Simulation summary

We ran r²SCAN+rVV10 on an m-Hf<sub>0.5</sub>Zr<sub>0.5</sub>O<sub>2</sub> (001) slab in vacuum (P21/c, 6 cation layers) (hafnium planes alternating with zirconium planes, each surface having 2 oxygen atom(s) per 27 Å² cell replaced with 2 fluorine atoms apiece) (remark: not checked against measurements) and found that its eff. coordination no., cation layer 1 from the surface, avg. of both faces is 6.55, its eff. coordination no., cation layer 2 from the surface, avg. of both faces is 6.8 and its eff. coordination no., cation layer 3 from the surface, avg. of both faces is 6.8.
When a free-standing (010) film of 6 cation layers cut from monoclinic (P21/c) ZrO2 (with 1 × (O added as a peroxide) on each face per 27 Å² cell) is calculated with r²SCAN+rVV10 (remark: not checked against measurements), the eff. coordination no., cation layer 1 from the surface, avg. of both faces is 6.6, the eff. coordination no., cation layer 2 from the surface, avg. of both faces is 6.6 and the eff. coordination no., cation layer 3 from the surface, avg. of both faces is 6.6.
When a free-standing (100) film of 2 cation layers cut from antipolar orthorhombic (Pbca) HfO2 (indexed on a 10.0 × 5.2 × 5.0 Å cell, bare) is calculated with r²SCAN+rVV10 (remark: not checked against measurements), the eff. coordination no., cation layer 1 from the surface, avg. of both faces is 5.4.
When an unsupported (100) thin film of β-phase (C2/m) Ga<sub>2</sub>O<sub>3</sub> with a thickness of 6 cation layers (indexed on a 12.2 × 3.0 × 5.8 Å cell, 2×1 cell, with 1 × (O replaced by 2 Cl) on each face per 35 Å² cell) is calculated with r²SCAN+rVV10 (remark: not checked against measurements), the eff. coordination no., cation layer 1 from the surface, avg. of both faces is 4.1, the eff. coordination no., cation layer 2 from the surface, avg. of both faces is 4.9 and the eff. coordination no., cation layer 3 from the surface, avg. of both faces is 4.9.
When a (210) slab in vacuum with 11 cation layers cleaved from bulk rock-salt MgO (space group Fm-3m) (bare surfaces) is calculated with r²SCAN+rVV10 (remark: not checked against measurements), the eff. coordination no., cation layer 1 from the surface, avg. of both faces is 3.9, the eff. coordination no., cation layer 2 from the surface, avg. of both faces is 4.9, the eff. coordination no., cation layer 3 from the surface, avg. of both faces is 5.8, the eff. coordination no., cation layer 4 from the surface, avg. of both faces is 6.0, the eff. coordination no., cation layer 5 from the surface, avg. of both faces is 6.0 and the eff. coordination no., cation layer 6 from the surface, avg. of both faces is 6.0.